compound	case	theory	remark	log10 uptake-rate ratio, hydroxylated SiGe vs. SiO2, at 150 °C	log10 uptake-rate ratio, hydroxylated SiGe vs. SiO2, at 250 °C	log10 uptake-rate ratio, hydroxylated SiGe vs. SiO2, at 350 °C
Si0.5Ge0.5(100), with OH on each dimer's Si and H on its Ge, on alternate sides of the row versus amorphous SiO2 with 4.1 OH per nm²	initial uptake of Mo(CO)6 with no inhibitor, P_prec = 10 Pa	transition-state theory on r2SCAN+rVV10 (no better than guessing on published processes)	this method missed its lab check on sticking probabilities; first steps on ideal surfaces, not a film's selectivity; one patch of a glass that a learned potential made; the slab has a lower form; this approach missed its lab check on selectivity	-3.5	-2.8	-2.4